DFT results

| Compound | Space group | System | Method | Remark | Result |
|---|---|---|---|---|---|
| Ag2GeTe4Zn | #121 | - | PET-MAD-S 1.6 (machine-learned potential) | - | K_0 45 GPa |
| Fe2P-type GePd2 | - | sheared by +3.6% between the [0001] and [11-20] axes | SevenNet-l3i5 (machine-learned potential) | without LO-TO splitting | highest optical phonon frequency at Γ 219 cm-1 |
| In3Ir2Pd | #123 | - | MS0 | - | cell volume per atom 17 Å^3/atom |
| Sr2AlNbO6 | I4/m | - | DFT-PBEsol | without LO-TO splitting | highest optical phonon frequency at Γ 835 cm-1 |
| Al5P3Sb2 | #119 | - | PET-OMat-S (machine-learned potential) | - | C44 45.08 GPa; ν_VRH 0.268; theoretical Vickers hardness (H_v, empirical model) 5.430 GPa; speed of sound (longitudinal, polycrystalline) 5.933 km/s; polycrystalline transverse sound velocity 3.338 km/s; Debye temperature Θ_D from the average sound velocity 382.0 K |
| AgPd5S | #123 | fixed Pd5AgSe cell | optB88-vdW | doubtful | density of states within about 0.2 eV of the Fermi energy 0.629 states/eV per atom |
| BiCa2InS5 | #36 | - | DFT-r2SCAN | - | lowest ω_opt(Γ) (< 0 if imaginary) 38.84 cm-1 |
| Cs2I2KNaO | #71 | under biaxial strain of +1.2% in the (001) plane | DFT-PBEsol | - | cell volume per atom 37 Å^3/atom |
| Sc2PtAg | P4/mmm | - | vdW-DF-cx | doubtful | density of states within about 0.2 eV of the Fermi energy 0.730 states/eV per atom |
| molybdenum diphosphide (MoP2) | #12 | - | AM05 | - | cell volume per atom 14 Å^3/atom |
| AuSi2SrZn | #119 | - | HSE12s | - | C33 165.7 GPa; C44 65.35 GPa; ν_VRH 0.223; speed of sound (longitudinal, polycrystalline) 4.714 km/s; polycrystalline transverse sound velocity 2.815 km/s; Debye temperature Θ_D from the average sound velocity 345.0 K |
| Ni2Si2Zr | #139 | - | DFT-PBEsol | - | density of states within about 0.2 eV of the Fermi energy 0.591 states/eV per atom; orientationally averaged unscreened plasma frequency 5.246 eV; bare in-plane plasma frequency ω_p,ab 4.603 eV; bare c-axis plasma frequency ω_p,c 6.340 eV; bulk resistivity × MFP, directional mean 9.526 10⁻¹⁶ Ω m²; ρλ figure of merit for basal-plane transport 11.46 10⁻¹⁶ Ω m² |
| Al4As3BSb2 | #160 | - | HISS | - | calculated VBM–CBM gap 0.0 eV |
| Mo2IrNi | I4/mmm | - | optPBE-vdW | - | calculated VBM–CBM gap 0.0 eV |
| RhPtNiAl3 | P3m1 | -4.5% biaxial strain in the (0001) plane | DFT-PBEsol | - | density of states within about 0.2 eV of the Fermi energy 0.501 states/eV per atom; orientationally averaged unscreened plasma frequency 6.066 eV; bare in-plane plasma frequency ω_p,ab 6.027 eV; bare c-axis plasma frequency ω_p,c 6.144 eV; bulk resistivity × MFP, directional mean 8.969 10⁻¹⁶ Ω m²; ρλ figure of merit for basal-plane transport 9.345 10⁻¹⁶ Ω m² |
| Br2Cl4TiY | #1 | - | PET-OMat-S+D3(BJ) (machine-learned potential) | - | modulus of rigidity (Hill average) 7.20 GPa; Young's modulus (Voigt–Reuss–Hill average) 18.34 GPa; highest Γ-point phonon frequency of the simulation cell 309.8 cm-1; ν_VRH 0.273 |
| Cd4O8SiSn | #10 | - | SevenNet-0 (machine-learned potential) | doubtful: the cell and its end members may not have kept one structure | formation energy referenced to the Pbam phases of Cd2SnO4 and Cd2SiO4 20.66 meV per atom |
| Sr4GeSeI2 | P2/m | - | r2SCAN+rVV10 | doubtful | hole effective mass (harmonic mean over directions) 0.404 m_0 |
| AuCu3Y2 | #99 | - | DFT-PBEsol | - | cell volume per atom 18 Å^3/atom |
| TiV5 | #164 | - | DFT-PBEsol | - | lowest ω_opt(Γ) (< 0 if imaginary) 93.33 cm-1 |
| Ag4CaPd | #216 | under biaxial strain of -0.5% in the (111) plane | DFT-PBEsol | without LO-TO splitting | highest optical phonon frequency at Γ 273 cm-1 |
| AlGaInSb3 | #9 | - | DFT (LDA) | - | hole effective mass (harmonic mean over directions) 0.073 m_0 |
| Ga5N8Sc3 | #156 | - | DFT-r2SCAN | - | lowest ω_opt(Γ) (< 0 if imaginary) 43.09 cm-1; average ε_∞ 5.874; isotropically averaged refractive index n(λ → ∞) 2.424; double refraction (n_e − n_o) -0.022 |
| BaLa | #187 | fixed BaSr cell | HSEsol | - | calculated VBM–CBM gap 0.0 eV |
| AsBBaPt2 | #107 | - | DFT-r2SCAN | - | cell volume per atom 20 Å^3/atom |
| Rb2HgZnF6 | Fm-3m | - | BEEF-vdW | - | cell volume per atom 18 Å^3/atom |
| BaSr2Te3 | #164 | - | PET-OMat-S (machine-learned potential) | - | average lattice thermal conductivity at 300 K 4.418 W/m-K; lattice thermal conductivity κ_⊥ (normal to c) at 300 K 4.474 W/m-K; c-axis κ_lat at 300 K 4.306 W/m-K; mean phonon thermal conductivity κ_ph at 300 K, excluding phonon-isotope scattering 4.521 W/m-K |
| K2SSe3Y2 | #8 | - | PET-OMat-S (machine-learned potential) | - | modulus of rigidity (Hill average) 21.01 GPa; Young's modulus (Voigt–Reuss–Hill average) 52.83 GPa; highest Γ-point phonon frequency of the simulation cell 237.6 cm-1; formation energy referenced to the P-3m1 phases of KYS2 and KYSe2 4.241 meV per atom; ν_VRH 0.257; speed of sound (longitudinal, polycrystalline) 4.142 km/s |
| MgZn3S3Se | Amm2 | - | DFT-r2SCAN | - | formation energy -1.1 eV/atom |
| AgCu2SbSe4 | #121 | fixed AgCu2PSe4 cell | DFT-HSE06 | - | calculated direct gap E_g,dir 0.427 eV |
| AlSeSn | #129 | - | MACE-MPA-0 (machine-learned potential) | - | cell volume per atom 23 Å^3/atom |
| Cu2NiO4Si | #10 | - | DFT-PBEsol | - | modulus of rigidity (Hill average) 74.27 GPa; Young's modulus (Voigt–Reuss–Hill average) 196.8 GPa; largest atomic spin magnetic moment 1.511 μB; ν_VRH 0.325; speed of sound (longitudinal, polycrystalline) 7.013 km/s; polycrystalline transverse sound velocity 3.571 km/s |